First-principles data

Calculations on Tl2OsBr4F2 (C2/m) with r2SCAN+rVV10 shifted to the HSE06 gap yield a long-wavelength refractive index of 2.21, an ion-clamped dielectric constant of 4.89, a refractive index n (λ = 589 nm) of 2.45, a long-wavelength refractive-index anisotropy of 0.259, a birefringence at a wavelength of 589 nm of 0.479 and a direct absorption edge (α = 1 μm⁻¹) of 2.09 eV. With r2SCAN shifted to the HSE06 gap, we obtain for ordered Na1.5Li0.5TcO3 (C2/m) a long-wavelength refractive index of 2.08, an ion-clamped dielectric constant of 4.31, a refractive index n (λ = 589 nm) of 2.15, a long-wavelength refractive-index anisotropy of 0.202, a birefringence at a wavelength of 589 nm of 0.249 and an Abbe number of 17.